DFT results

α-cristobalite SiO$_2$(101) surface with 4.9 single silanols/nm², etch step (*O)2SiF2 + HCl(g) + NH3(g) → (*O)SiClF2 + *OH + NH3(g) (HCl breaking the Si-O back bond, with NH3 as the proton's relay; once the site has reacted with 1 HF), 1.63 nm² surface cell by r2SCAN+rVV10 (remark: this method missed its lab check on barriers; a higher saddle may lie on the way; a proton is already shared or passed in the adsorbed state; the saddle covers only a later part of the step) => activation barrier (from the adsorbed state) 1.44 eV
Ge(111) with every top Ge atom bearing a single F, etch step Cl2(g) → Cl (on a further Ge) + Cl (on a further Ge), with the surface's Ge-Ge and Ge-Ge parted, and Ge-F formed (the first reaction of Cl2 near the Ge-Ge back bond of (*Ge)GeF3; once the site has reacted with 2 F2), 1.25 nm² surface cell by HSE06-D3(BJ)//r2SCAN+rVV10 (remark: r2SCAN+rVV10 missed its lab check on barriers; an adsorbed atom starts beneath the surface; another bond may react more easily) => activation barrier (from the adsorbed state) 1.26 eV, transition-state energy (relative to the separated reactants) 1.10 eV, overall barrier (largest rise from any state to a later one) 1.26 eV